Calculated properties

1. NbFeSb (F-43m): HSE06 with spin–orbit coupling intrinsic conductivity normalised by the relaxation time τ at 900 K 0.0088 ×10¹⁸ per Ω m s